Calculated properties

[GGA-PBEsol] cobalt disilicide (CoSi2) (Fm-3m), one added atom of boron, having taken the site of one Co, which it pushed off (remark: not checked against measurements; probably only metastable against splitting into two defects): formation energy relative to that of B's most stable site (extreme Co-rich limit, where a native defect costs no energy) = 0.58 eV, formation energy relative to that of B's most stable site (extreme Si-rich limit, where a native defect costs no energy) = 1.43 eV, formation energy relative to that of B's most stable site (chemical potentials midway between their two extremes) = 1.01 eV
[r²SCAN] WSi2 (I4/mmm), off-center B on W's site (remark: not checked against measurements; only metastable, as the same atoms are lower as a pair): formation energy relative to that of B's most stable site (extreme Si-rich limit, where a native defect costs no energy) = 0.47 eV